| formula | case | theory | remark | result |
|---|---|---|---|---|
| bilayer of BiTeI (Te-Bi-I from the bottom) on BiTeI (I-Bi-Te from the bottom) in AcB CbA stacking | sites lettered from the bottom, anions in capitals | optB86b-vdW | not checked against measurements | vacuum-aligned VBM (upper-side vacuum) -5.700 eV; E_CBM − E_vac (top side) -4.474 eV |
| alpha-alumina | Mg-N pair (Mg_{Al}–N_{O}), charge +2, C1 symmetry, local vibrational mode: the only one | DFT-r2SCAN | its lab check passed, but had no case like this; may lie within the host's longitudinal optical band | harmonic frequency ω 907 cm⁻¹; harmonic vibrational frequency with the defect's ¹⁴N replaced by ¹⁵N 890 cm⁻¹; ω_harm (¹⁶O→¹⁸O, one O at 1.49 Å from defect N) 895 cm⁻¹ |
| Rh(111) (clean surface) | surface Rh atom (bonded to H and 9 Rh, and to C of the adsorbate; 0.3 Å above the adsorbate-free surface's top heavy atom) beside the adsorbed product of the step C5H5* → C5H4* + H* (earlier: Cp is adsorbed alone), coverage 1.01 per nm² | r2SCAN+rVV10 | the product may have lower forms | d(Rh–H) 1.78 Å; smallest bond length d(Rh–Rh) 2.69 Å; max. Rh-Rh bond distance 2.90 Å; distance from surface Rh to the bonded C atom of the adsorbate 2.03 Å |
| gaseous BMe2(CH2SiMe3) | name: dimethyl(trimethylsilylmethyl)borane | binary-encounter-Bethe (BEB) theory on G0W0 levels//ωB97X-D3(BJ) | not checked against measurements | incident electron energy at maximum ionization cross section 69 eV |